First-principles data

Ta2WVS8 (P-6m2) was studied in HSE06+D3(BJ) (remark: doubtful), where its density of states within about 0.4 eV of the Fermi level equals 0.157 states/eV per atom.
tetragonal GaZn2 (I4/mmm) was studied in optPBE-vdW, where its density of states within about 0.4 eV of the Fermi level equals 0.268 states/eV per atom.
Within r²SCAN, a Cd-for-Ga substitution (9-fold site) in orthorhombic Ga3Co2Ca (Cmcm) (1 in every 12 substituted) is found to have a density of states within about 0.4 eV of the Fermi level of 0.683 states/eV per atom.
Within mBEEF, monoclinic Ga3IrSc3 (C2/m) is found to have a density of states within about 0.4 eV of the Fermi level of 0.656 states/eV per atom.
Neutral Sr on the Ti site in tetragonal Pd3TiSr2As4 (P-4m2) (periodic cell with 40 atoms) was studied in vdW-DF3-opt2, where its density of states within about 0.4 eV of the Fermi level equals 0.367 states/eV per atom.
A Bi-for-Ti substitution (next to 6 N) in rhombohedral Al2Ti5CN2 (R-3m) (1 in every 20 substituted) was studied in vdW-DF2, where its density of states within about 0.4 eV of the Fermi level equals 0.487 states/eV per atom.
Within LDA, InSb-IV (Cmcm) is found to have a density of states within about 0.4 eV of the Fermi level of 0.377 states/eV per atom.
cubic AlV4Se8 (F-43m) was studied in r²SCAN, where its density of states within about 0.4 eV of the Fermi level equals 0.387 states/eV per atom, its spin polarisation near the Fermi level equals 17.20 % and its largest spin moment on one atom equals 1.358 μB.
Within r²SCAN, rhombohedral Ag6Au8Pt (R-3) is found to have a density of states within about 0.4 eV of the Fermi level of 0.255 states/eV per atom.
Sc5TiIn6 (Immm) was studied in HISS, where its density of states within about 0.4 eV of the Fermi level equals 0.325 states/eV per atom, its spin polarisation near the Fermi level equals 25.60 % and its largest spin moment on one atom equals 1.675 μB.
Within LDA, a neutral Ir vacancy defect (8-fold site) in tetragonal Al8Cu3Ni3Ir2 (P4mm) (periodic cell with 32 atoms) is found to have a density of states within about 0.4 eV of the Fermi level of 0.311 states/eV per atom.
Within HSE, a Ga-for-B substitution in tetragonal CrTa2B2 (P4/mbm) (1 in every 12 substituted) is found to have a density of states within about 0.4 eV of the Fermi level of 0.192 states/eV per atom.
Within r2SCAN+rVV10, Bi substituting for Si (site 1 of 3) in Y2PtNi3Si4 (P-4m2) (1 in 16) is found to have a density of states within about 0.4 eV of the Fermi level of 0.450 states/eV per atom.
Within r²SCAN, a Ti-for-Ta substitution in orthorhombic IrTaSi (Pnma) (1 in every 8 substituted) is found to have a density of states within about 0.4 eV of the Fermi level of 0.333 states/eV per atom.
A C-for-B substitution in cubic Ni6Sc2B (Fm-3m) (1 in every 4 substituted) was studied in r2SCAN+SOC (remark: doubtful: the average over energy may be far from the value at the Fermi level itself, and can even change the other way), where its density of states within about 0.4 eV of the Fermi level equals 0.464 states/eV per atom.
Within r2SCAN-L, a Co-for-Ir substitution in tetragonal Ir2CaSrSi2 (P4mm) (1 in every 8 substituted) is found to have a density of states within about 0.4 eV of the Fermi level of 0.474 states/eV per atom.